* clean Ru(0001) surface, band of the skeletal bend at CH bonded to two C and two Ru (mixed with the skeletal bend at CH bonded to two C and Ru; Ru-C stretch of CH bonded to two C and Ru; one mode per cell) at the reacting site after the step RuCp2 → Ru(C5H5)* + C5H5*, in-plane cell area of 1.0 nm²: r²SCAN+rVV10 (remark: not checked against measurements; the product may have lower forms) I_IR per cell (E ⊥ surface) 0.0 km/mol
* β-Si3N4(0001) surface terminated with 6.0 NH2 and 6.0 NH per nm², band of the Si-N stretch of NH2 bonded to Si (one mode per cell) at the reacting site after the step N-H* + N-HfCl3* → (N)2HfCl2* + HCl (earlier: HfCl4 binds at N-H and loses Cl as HCl), in-plane cell area of 1.5 nm²: rev-vdW-DF2 (remark: not checked against measurements; the product may have lower forms) I_IR per cell (E ⊥ surface) 79 km/mol
* α-quartz SiO2(10-10) with 7.6 vicinal silanols per nm², band of the Si-O stretch of O bonded to Hf and Si (mixed with the bend of OH bonded to Hf and Si; one mode per cell) at the reacting site after the step O-H* + HfCl4 → O-HfCl3* + HCl, in-plane cell area of 1.3 nm²: r²SCAN+rVV10 (remark: not checked against measurements; the product may have lower forms) I_IR per cell (E ⊥ surface) 74 km/mol
* hydroxylated α-Al2O3(0001), with 15.3 bridging OH per nm², band of the antisymmetric C-H stretch of CH2 bonded to two C (one mode per cell) at the reacting site after the step Ru(chd)(CO)3 → Ru(chd)(CO)2* + CO (chd = 1,3-cyclohexadiene), 1.4 nm² cell: GGA-PBEsol (remark: not checked against measurements; the product may have lower forms) I_IR per cell (E ⊥ surface) 0.0 km/mol
* monoclinic HfO2(001) surface after amination, with 3.8 bridging NH2 per nm² and 3.8 bridging OH per nm², band of the Mo-O stretch of O bonded to Hf and Mo (mixed with the wag of NH2 bonded to two Hf; one mode per cell) at the reacting site after the step N-H* + MoO2Cl2 → N-MoO2Cl* + HCl, in-plane cell area of 1.1 nm²: rev-vdW-DF2 (remark: not checked against measurements; the product may have lower forms) I_IR per cell (E ⊥ surface) 0.9 km/mol
* amorphous InGaZnO4 surface model (OH coverage = 6.9 nm⁻²), band of the bend of OH bonded to Ga and In (the lower in wavenumber of 2 such; one mode per cell) at the reacting site before the step O-ZrCl3* + H2O → O-ZrCl2(OH)* + HCl (earlier: ZrCl4 binds at O-H and loses Cl as HCl), in-plane cell area of 1.2 nm²: rev-vdW-DF2 (remark: not checked against measurements; one small patch, and a learned potential made the glass; other bonds also changed, which the equation doesn't show; less sure, as it couples to atoms that were held) I_IR per cell (E ⊥ surface) 0.3 km/mol
* hydroxylated monoclinic ZrO2(001), with 7.5 bridging OH per nm², band of the Mo-O stretch of O bonded to Mo and Zr (one mode per cell) at the reacting site after the step O-H* + MoO2Cl2 → O-MoO2Cl* + HCl, 1.1 nm² cell: rev-vdW-DF2 (remark: not checked against measurements; the product may have lower forms) I_IR per cell (E ⊥ surface) 14 km/mol
* hydrogen-terminated germanium (100)-(2×1) with one hydrogen atom at each end of every dimer, band of the symmetric N-C stretch of CH3 bonded to N (3 modes per cell) at the reacting site after the step Ge-H* + Hf(NMe2)4 → Ge-Hf(NMe2)3* + HNMe2, in-plane cell area of 1.3 nm²: GGA-PBEsol (remark: not checked against measurements; the product may have lower forms; rough, from few k-points) infrared band strength per cell, summed over the two in-plane axes 320 km/mol
* Si(100)-(2×1), with one H on each dimer atom, band of the scissor of CH2 bonded to two C (one mode per cell) at the reacting site after the step Si-H* + Ru(EtCp)(dmpd) → Si-Ru(EtCp)* + Hdmpd (dmpd = 2,4-dimethylpentadienyl), 1.2 nm² cell: r²SCAN+rVV10 (remark: not checked against measurements; the product may have lower forms) I_IR per cell (E ⊥ surface) 2.0 km/mol
* bare Rh(111), band of the Mo-F stretch of F bonded to Mo and Rh (the higher in wavenumber of 2 such; one mode per cell) at the reacting site after the step MoF6 → MoF5* + F*, 1.0 nm² cell: r²SCAN+rVV10 (remark: not checked against measurements; the product may have lower forms) I_IR per cell (E ⊥ surface) 16 km/mol
* In0.5Ga0.5P(001)(2×2)-H, band of the antisymmetric deformation of CH3 bonded to Zn (2 modes per cell) at the reacting site after the step Zn(CH3)2(g) + H* → ZnCH3* + CH4(g) (at a surface P atom; with one H on each dimer), in-plane cell area of 1.3 nm²: GGA-PBEsol (remark: not checked against measurements; the product may have lower forms; rough, from few k-points) infrared band strength per cell, summed over the two in-plane axes 5.3 km/mol
* clean Ir(111) surface, band of the rock of CH3 bonded to N (the 4th highest in wavenumber of 4 such; 5 modes per cell) at the reacting site after the step Hf(NMe2)4 → Hf(NMe2)3* + NMe2*, in-plane cell area of 1.0 nm²: r²SCAN+rVV10 (remark: not checked against measurements; the product may have lower forms) I_IR per cell (E ⊥ surface) 2.3 km/mol